First-principles data

1. dehydrated amorphous SiO₂ with strained, exposed Si sites and 1.4 free OH/nm², N atom (in C4H10N; bonded to 2 C, and to Si of the surface) of reacted SiH2(NEt2)2 (split into C4H12NSi (on O) and C4H10N (on Si)), 0.69 nm⁻² coverage: HSE06 ΔSCF on r2SCAN+rVV10 geometries (remark: not checked against measurements; one small patch, and a learned potential made the glass; the surface is metastable, as it has a lower form; other products may be lower) core-level N 1s binding-energy shift (relative to N bonded to 2 C and Si in gaseous SiH2(NEt2)2) 0.42 eV
2. β-Si₃N₄ [P6₃/m], N-site Ge, charge +3, on the N site with 3 Si at 1.73 to 1.74 Å, atom: N with 4 Si at 1.85 to 1.87 Å, 4.5 Å from the defect: HSE06 ΔSCF on r2SCAN geometries (remark: such values missed their lab check) N 1s BE shift referenced to the same crystallographic site in the pristine host 2.96 eV, N 1s core-level shift with respect to the site-averaged pristine bulk value 3.06 eV